1. Sc2HfRh5Si2 (P4/mbm, #127): DFT-r2SCAN plasma frequency 4.23 eV, rms Fermi velocity 5.48 ×10⁵ m/s, resistivity times mean free path 16.4 ×10⁻¹⁶ Ω m², lowest plasma frequency 1.57 eV, highest plasma frequency 6.97 eV, resistivity times mean free path along best axis 6.50 ×10⁻¹⁶ Ω m²
2. Rh4PdBe5 (P4/mmm): DFT-r2SCAN plasma frequency 7.19 eV, rms Fermi velocity 7.11 ×10⁵ m/s, resistivity times mean free path 7.97 ×10⁻¹⁶ Ω m², lowest plasma frequency 6.07 eV, highest plasma frequency 7.68 eV, resistivity times mean free path along best axis 6.82 ×10⁻¹⁶ Ω m²
3. ZrFeSi2 (Pnma, #62): DFT-r2SCAN plasma frequency 1.85 eV, rms Fermi velocity 3.02 ×10⁵ m/s, resistivity times mean free path 44.7 ×10⁻¹⁶ Ω m², lowest plasma frequency 0.95 eV, highest plasma frequency 2.35 eV, resistivity times mean free path along best axis 29.8 ×10⁻¹⁶ Ω m²
4. Mg2CoGa3 (Cmcm): DFT-r2SCAN plasma frequency 3.02 eV, rms Fermi velocity 3.85 ×10⁵ m/s, resistivity times mean free path 22.8 ×10⁻¹⁶ Ω m², lowest plasma frequency 2.54 eV, highest plasma frequency 3.51 eV, resistivity times mean free path along best axis 17.5 ×10⁻¹⁶ Ω m²